Computed values

| formula | symmetry | case | theory | calculated E<sub>gap</sub> [eV] |
|---|---|---|---|---|
| CaTiIrAl intermetallic | P4<sub>2</sub>22 | - | DFT-HSE06 | 0.44 |
| manganese(II) selenate | Cmcm | -0.75% biaxial strain parallel to (001) | DFT-HSE06 | 2.78 |
| PtFeCo6 | Cmmm | - | HSE03 | 0.00 |
| barium strontium oxide (Ba<sub>2</sub>SrO<sub>3</sub>) | Immm | ordered variant in Immm | DFT-HSE06 | 3.56 |
| Cu<sub>3</sub>SiTe<sub>4</sub> | I-42m | - | DFT-HSE06 | 0.00 |
| CoNiCu<sub>6</sub> intermetallic | Cmmm | - | DFT-HSE06 | 0.00 |
| chromium selenide bromide | C2/m | parallel spins | GW (G0W0@r²SCAN) | 1.97 |
| Mg<sub>2</sub>ZnBN<sub>3</sub> | P6<sub>3</sub>/mmc | -2.25% biaxial (0001) strain at constant perpendicular cell length | DFT-r2SCAN | 1.34 |